First-principles data

Task: estimate the DFT (LDA) result for a 2D form of NbWTe₄ (+1% in-plane biaxial strain).
Answer: work function 5.24 eV

Task: estimate the DFT (LDA) result for a 2D form of ferrous sulfide (uniaxial strain of +1.5% in the sheet plane, transverse to the shortest primitive vector, no Poisson relaxation).
Answer: work function 5.08 eV

Q: What does vdW-DF2 give for a sheet of HfZrSn2Se8 (-2.4% uniaxial strain in its plane, at right angles to a shortest lattice vector)?
A: The work function is 6.05 eV.

Task: estimate the BLYP result for a 2D form of tantalum(IV) sulfide (+3.2% in-plane biaxial strain).
Answer: work function 4.93 eV

Task: estimate the DFT-PBE result for a sheet of NiTe (+3.6% biaxial strain in its plane).
Answer: work function 4.43 eV

Task: estimate the DFT-PBE result for a 2D form of TiZrSe₂Te₂ (remark: doubtful).
Answer: work function 4.96 eV

Q: What does DFT-PBEsol give for a 2D form of ferrous iodide (+0.5% in-plane biaxial strain) (remark: not the ground state)?
A: The work function is 4.86 eV.

Q: What does DFT-r2SCAN give for a 2D form of HfSTe?
A: The work function is 4.95 eV.

Q: What does DFT-PBEsol give for a 2D form of Hf₄S₃Te₃Se₂ (+2% in-plane biaxial strain)?
A: The work function is 4.98 eV.

Task: estimate the DFT (LDA) result for a sheet of MoTe2 (+6% uniaxial strain along a shortest lattice vector).
Answer: work function 4.99 eV

Q: What does PW91 give for a sheet of HfTiS2Se2 (+2% biaxial strain in its plane)?
A: The work function is 5.57 eV.

Task: estimate the MS2 result for a 2D form of WNI (remark: doubtful).
Answer: work function 5.08 eV

Q: What does RPBE give for a 2D form of MnFeBr₄ (uniaxial strain of +4% in the sheet plane, transverse to the shortest primitive vector, no Poisson relaxation)?
A: The work function is 4.90 eV.

Q: What does BLYP give for a 2D form of Mg₂FeO₆ (remark: doubtful)?
A: The work function is 7.80 eV.

Task: estimate the DFT-PBEsol result for a 2D form of NiOCl.
Answer: work function 5.98 eV

Q: What does DFT-PBEsol give for a 2D form of HfSnSe₄ (lattice parameters set to TiSnSe₄ values)?
A: The work function is 5.60 eV.